InGaZnO4 (amorphous, low density, 4.75 g/cm³), In atom (neighbours O at 2.09, 2.11, 2.14, 2.14 and 2.29 Å; nearest metal Ga at 3.08 Å; 3.02 Å from the defect) at an O vacancy (charge +1; the missing O was bonded to 1 Ga and 2 Zn; nearest metals Ga at 1.8 Å, Zn at 2.6 Å, Zn at 2.8 Å, In at 3.0 Å and Ga at 3.7 Å) by r2SCAN (remark: not checked against measurements; a learned potential made the glass; this method's Ga and In couplings were 30 to 70% too small in two measured radicals; the isotropic part lacks core polarization; this form is never the stable one in HSE06) → isotropic hyperfine interaction with the indium-115 nucleus -22.1 MHz, principal value of A(¹¹⁵In) with the smallest magnitude -19.7 MHz, ¹¹⁵In A-tensor principal value (middle by absolute value) -22.5 MHz, principal value of A(¹¹⁵In) with the largest magnitude -24.0 MHz